r2SCAN predicts that monoclinic Al₂As₄GaIn₇P₆ (C2) has a mean atomic volume of 25.1 Å3/atom.
HSE12s predicts that tetragonal Al₂LaPdPt (100) (P4/nmm) (thickness t = 8.7 Å) has a calculated band gap E_g of 0.00 eV.
SevenNet-0 (machine-learned potential) gives monoclinic CoIr₂NiSc₄ (C2/m) a mean atomic volume of 16.3 Å3/atom.
r2SCAN predicts that orthorhombic Ge₂Sc (001) (Cmcm) (thickness t = 5.7 Å) has a specific surface energy of 1.30 J/m².